crystal; symmetry; case; theory; remark; result
gas-phase dissociation ZrCl3(StBu)⁺ → ZrCl3⁺ + StBu; -; -; ωB97M-V//ωB97X-D3(BJ); not checked against measurements; dissociation energy at 0 K 2.57 eV
wurtzite GaN alloyed with Ca and Ge at 25% and 25% of the cation sites, respectively; -; stress-free, one quasi-random Ga24Ca12Ge12N48 cell, single domain; hybrid DFT (HSE06); not checked against measurements; "piezoelectric constant e33 1.05 C/m²; piezoelectric constant e31 -0.39 C/m²; piezoelectric constant e15 -0.18 C/m²; piezoelectric constant e31,f of a clamped film -0.82 C/m²"
Be-doped antipolar orthorhombic Pbca Hf0.5Zr0.5O2 with 6.25% Be on the cation sites and 3.12% charge-compensating O vacancies on the O sites; -; stress-free, one quasi-random Hf15Zr15Be2O62 cell; DFT (LDA); not checked against measurements; computed band gap (counting any defect levels) 3.8 eV
self-trapped hole center in a-In2O3 (peroxide configuration, q = +2); -; mean over sites at the top of the valence band, Fermi level at the conduction band minimum, against the perfect film; DFT (r2SCAN); "a learned potential made the glass; not checked against measurements, and a related check on crystals missed"; formation energy (charge +2) 1.76 eV
free-standing (011) slab of polar orthorhombic (Pca21) Hf0.5Zr0.5O2 with 6 cation layers; -; polar axis c, Hf and Zr in alternate planes, with 1 × (F⁻ added on the positive face and O replaced by F on the negative face) per 37 Å² cell; one-shot HSE06 on r²SCAN+rVV10 orbitals and geometries; "this method missed its lab check; the k-mesh can miss a band edge"; "ionisation energy (from the bulk band edge, polarization's positive face) 9.29 eV; ionisation energy (from the bulk band edge, polarization's negative face) 7.39 eV"
gaseous InF3(OMe2); -; name: (dimethyl ether)trifluoroindium; binary-encounter-Bethe (BEB) theory on Hartree-Fock orbitals with an ωB97M-V threshold; not checked against measurements; "electron-impact ionization rate coefficient (Maxwellian electrons, kT = 2 eV) 4.6e-17 m³/s; electron-impact ionization rate coefficient (Maxwellian electrons, kT = 3 eV) 6.6e-16 m³/s; electron-impact ionization rate coefficient (Maxwellian electrons, kT = 5 eV) 7e-15 m³/s; electron-impact ionization rate coefficient (Maxwellian electrons, kT = 10 eV) 5.4e-14 m³/s"
NaCl; Fm-3m; decohesion between adjacent (111) planes, with a stepped cut in a cell of 7.92 × 7.92 Å at 60°; PBEsol on rescaled r²SCAN geometries; "not checked against measurements; may depend on the slab's thickness; may be of another magnetic state"; relaxed work of separation (both faces together, for the lowest structure found in r2SCAN) 0.771 J/m²
HfN; Fm-3m; bound F–vacancy pair, with the vacancy on the N site,, F next to 6 Hf; r²SCAN+rVV10 on rescaled r²SCAN geometries; not checked against measurements; "binding energy of interstitial F to the vacancy (positive if they attract, without zero-point energy) 2.14 eV; binding energy of interstitial F to the vacancy (positive if they attract, with zero-point energy from r2SCAN) 2.22 eV"
an isolated pair of neutral Sb and Re atoms; -; lowest electronic state found, spin-unrestricted; scalar-relativistic PBE0; unlike r2SCAN's; "net number of unpaired spins (0.45 Å apart) 2; net number of unpaired spins (1.8 Å apart) 2; net number of unpaired spins (2.4 Å apart) 2"
Y-substituted rutile TiO2 (8-f.u. supercell, 2 Y_Ti, 1 oxygen vacancy); -; lowest arrangement found, (001) film at +2% biaxial strain, space group Imm2, the ideal rutile cell's axes a ≤ b; DFT (LDA); not checked against measurements; "lattice constant a 4.798 Å; lattice constant b 4.798 Å; lattice constant c 3.064 Å; volume per formula unit 35.08 Å³; largest deviation of a cell angle from 90° 5.9 degrees"
gaseous SiCl2(NEtMe); -; name: dichloro(ethylmethylamido)silicon; ωB97X-D3(BJ); -; "Hirshfeld charge on the Si atom 0.28 e; Hirshfeld charge on each Cl atom -0.13 e; Hirshfeld charge on the ethylmethylamido ligand -0.02 e; Hirshfeld spin population on the Si atom 0.62; Hirshfeld spin population on each Cl atom 0.11; Hirshfeld spin population on the ethylmethylamido ligand 0.16"
gas-phase reaction Mo(C6H6)(CO)3 → Mo(C6H6)(CO)2 + CO; -; -; ωB97M(2)//PBE0-D3(BJ); the same calculation in ωB97M-V missed its lab check; reaction enthalpy at 298 K 215.8 kJ/mol
clean tungsten (110) surface; -; "reaction [CH3O3S]* + Hf(NMe2)4 → NMe2* + [CH3O3S]Hf(NMe2)3* (Hf(NMe2)4 = tetrakis(dimethylamido)hafnium) at a full inhibitor layer of methanesulfonic acid (bound by MeSO3H → CH3SO3* + ½ H2; 6.1 per nm²), 1.48 nm² cell, gas at 10 Pa"; transition-state theory on optB88-vdW//r²SCAN+rVV10; "not checked against measurements; an inhibitor lifts off the surface, over an unknown barrier; from a constrained structure, not a true saddle; includes a rearrangement of the surface; the final products' energy is unknown; with estimated vibrations"; "log10 of the net rate per site in s⁻¹, ignoring competing reactions (150 °C) -77.3; log10 of the net rate per site in s⁻¹, ignoring competing reactions (250 °C) -63.8; log10 of the net rate per site in s⁻¹, ignoring competing reactions (350 °C) -54.6"
hydroxylated monoclinic ZrO2(-111), with 4.5 bridging OH per nm²; -; "reaction [C4H8O]H* + MoO2Cl2 → [C4H8O]MoOCl2(OH)* at a full inhibitor layer of butanal (bound by butanal + H* → C4H9O*; 3.0 per nm²), less one molecule per cell,, 1.33 nm² cell"; HSE06-D3(BJ)//r²SCAN+rVV10; not checked against measurements; "transition-state energy (relative to the separated reactants) -0.03 eV; activation barrier (from the adsorbed state) 2.48 eV; reaction energy (from the separated reactants to the adsorbed products) -0.11 eV"
amorphous In-Ga-Zn oxide (In:Ga:Zn = 3:1:1); -; O atom (neighbours Ga at 1.81 Å (which has 5 O), In at 2.13 Å (6 O), In at 2.18 Å (6 O)), defect-free, quenched sample 1, 1 eV broadening, energy scale calibrated to ZnO's measured peak; r²SCAN with half a core hole; "not checked against measurements; a learned potential made the glass"; "peak cross-section of the O K-edge absorption (1st of 3 peaks) 1.14 Mb; peak cross-section of the O K-edge absorption (2nd of 3 peaks) 1.02 Mb; peak cross-section of the O K-edge absorption (3rd of 3 peaks) 1.09 Mb"
amorphous LaAlO3; -; reaction La-O + NH3 → La-NH2 + H-O of one molecule with one La-O bond, at one 2.33 Å bond picked as typical, with the attacked La bonded to 7 O, and the leaving O to 1 Al and 2 La at angles of 98° and 131° to the bond; PBE0-D3(BJ) on r²SCAN+rVV10 geometries; "barely checked against measurements; a learned potential made the glass; other bonds change too; probably about 0.2 eV too low, to judge by coupled cluster on molecules; the search is unsure in glasses with a metal"; "transition-state energy (relative to the free gas and the empty glass) 1.66 eV; activation barrier (from the molecule's lowest state beside the bond) 0.24 eV"